| formula | case | method | result |
|---|---|---|---|
| benzaldehyde adsorbed on bare RuO2(110) | molecularly adsorbed at 0.85 per nm² | rev-vdW-DF2 | length of the shortest adsorbate-to-surface O-Ru bond 2.12 Å |
| CH3CH(CH3)OH adsorbed on Ru(0001) precovered with 1.3 PhEt per nm² | 1.59 nm² cell, PhEt: ethylbenzene | rev-vdW-DF2 | d(O_ads–Ru_surf), shortest 2.33 Å; longest C–C bond in the adsorbed species 1.52 Å; d(C–O) in the adsorbate 1.46 Å |
| methanol adsorbed on clean RuAl(110) | molecularly adsorbed at 1.00 per nm² | r²SCAN+rVV10 | length of the shortest adsorbate-to-surface O-Ru bond 2.26 Å; largest C-O bond length change, adsorbed minus free molecule 0.017 Å; largest C-H bond length change, adsorbed minus free molecule -0.006 Å; largest O-H bond length change, adsorbed minus free molecule 0.005 Å |